| Compound | Space group | Method | DOS within ~0.4 eV of EF [states/eV per atom] | VRH shear modulus G [GPa] | Isotropic Young's modulus in the Voigt–Reuss–Hill (VRH) scheme [GPa] | Poisson's ratio (Hill) | Longitudinal sound velocity vl (polycrystalline) [km s⁻¹] | S-wave velocity of the polycrystalline material [km s⁻¹] |
|---|---|---|---|---|---|---|---|---|
| Al9Nb2W | Fmmm, #69 | GGA-PBEsol | 0.343 | 100.8 | 243.9 | 0.210 | 7.055 | 4.272 |